[DFT (PBEsol)] AgAsF4 (space group Pmn21, orthorhombic), cell parameters taken from AgSbF4: mean electron mass = 0.72 electron masses
[rev-vdW-DF2] Cd3Bi2S2Cl8 (space group C2/m, monoclinic): mean electron mass = 0.76 electron masses
[HSE06+D3(BJ)] Li4NI (space group P4/nmm, tetragonal): mean electron mass = 0.43 electron masses
[rev-vdW-DF2] AlGaS2Se (space group Cmc21, orthorhombic), (010)-plane biaxial strain: +1.6%, cell clamped out of plane: mean electron mass = 0.43 electron masses
[hybrid DFT (HSE06)] K2BiSbO4 (space group C2): mean electron mass = 0.59 electron masses
[DFT (PBEsol)] B4SbAsP2 (space group Pm, monoclinic), +1.5% shear, axes [010] and [001] (remark: doubtful: the gap is so narrow that the bands may be inverted): mean electron mass = 0.31 electron masses
[GLLB-SC] beta-cristobalite SiO2 (space group I-42d, tetragonal): mean electron mass = 0.60 electron masses [measured: SiO2 (amorphous): electron mass = 0.5 m_e (film, tunnelling effective mass, thermally grown thin oxide, Fowler-Nordheim tunnelling)]
[DFT (PBEsol)] B5AlN4P2 (space group R3, rhombohedral), biaxial ε_∥ = -1%, (0001) plane: mean electron mass = 0.74 electron masses
[DFT (LDA)] Cs3KAg2As2 (space group Pm, monoclinic): mean electron mass = 0.27 electron masses
[hybrid DFT (HSE06)] Ba2MnB2O6 (space group C2/m, monoclinic), ferromagnetic configuration: mean electron mass = 0.44 electron masses
[DFT (PBEsol)] KTlO (space group C2/m): mean electron mass = 0.39 electron masses
[r²SCAN+SOC] C24H56BiI9N4 (space group P-1, triclinic), ε_[010] = +1.5%, uniaxial: mean electron mass = 3.13 electron masses